| compound | system | functional | remark | result |
|---|---|---|---|---|
| aqueous cleavage of the Si-H bond of SiF3-H by HF2⁻ with NH4⁺ | associative reaction path, 1 M etchant as a preformed complex, 3 added explicit waters | ωB97M-V/SMD//B3LYP-D4 | this method missed its lab check | electronic energy of the fourth transition state relative to the separated reactants (Si-F forms and H transfer) -60.1 kJ/mol; electronic energy of the fourth intermediate relative to the separated reactants (adduct) -88.7 kJ/mol; electronic energy of the fifth transition state relative to the separated reactants (Si-H breaks and H transfer) -56.1 kJ/mol; electronic energy of the product complex relative to the separated reactants -176.5 kJ/mol |
| SiF3-NHSiH3 + H3O⁺ acid hydrolysis reaction in water (Si–N cleavage, silicon nitride cluster model) | with 6 extra explicit water molecules and 1 M etchant, via an associative route | ωB97M-V/SMD//B3LYP-D4 | this method missed its lab check; no saddle was found, so a constrained structure stands in for it | electronic energy of the fourth transition state relative to the separated reactants (Si-N breaks) -46.9 kJ/mol |